DFT (r2SCAN) predicts that Mn substituting for Ni at the Σ3 (111)[1-10] symmetric tilt grain boundary in CsCl-type NiAl (1.76 solute atoms per nm²) (remark: not checked against measurements) has a segregation energy from the same sort of site in bulk NiAl (negative if bound) at the most stable site of -0.41 eV.